Computed values

ZnCoTeO6 (space group #163) was studied in r2SCAN+U, where its electrons per atom (filled shells, Zn 3d) equals 9.9, its band centre from the valence band top (filled shells, Zn 3d) equals -4.15 eV, its electrons per atom (filled shells, Co 3d) equals 6.9, its band centre from the valence band top (filled shells, Co 3d) equals -3.58 eV, its electrons per atom (filled shells, Te 5s) equals 0.7 and its band centre from the valence band top (filled shells, Te 5s) equals -9.54 eV.
K3At2Cl (space group P-3m1) was studied in r2SCAN shifted to the HSE06 gap+SOC, where its onset of direct absorption at 1 per μm equals 3.25 eV, its calculated onset above band gap equals 0.12 eV, its onset of direct absorption at 10 per μm equals 4.80 eV, its direct absorption at 589 nm equals 0.00 per μm and its efficiency of an ideal solar cell 0.5 μm thick by direct absorption equals 2.5 %.
KAm2Cl6 (space group #162) was studied in r2SCAN+rVV10, where its site moments (Am) equals 6.16 μB.
Within DFT-r2SCAN, Ca2InSi2 (space group Cmmm) is found to have a quadrupole coupling size (In) of 90.1 MHz, a highest NQR line (In) of 14.7 MHz, a field gradient Vzz (Si) of -2.58 ×10²¹ V/m² and a field gradient's asymmetry (Si) of 0.58.
Nb2VFe (space group P4/mmm) was studied in DFT-r2SCAN, where its mean Bader basin volume (Nb) equals 16.4 Å³, its mean Bader basin volume (V) equals 12.8 Å³ and its mean Bader basin volume (Fe) equals 14.9 Å³.
Within DFT-r2SCAN, LaPd2Bi (space group #59) is found to have a states at Fermi level with spin-orbit coupling of 0.22 per eV per atom.
Within DFT-r2SCAN, the 119Sn Mössbauer resonance in Ca2NiSn3 (space group #8) is found to have a mean isomer shift against CaSnO3 or SnO2 of 2.09 mm/s.
Within DFT-r2SCAN, NiCu3 (space group #194) is found to have a mean Bader charge (Ni) of -0.06 e and a mean Bader charge (Cu) of 0.02 e.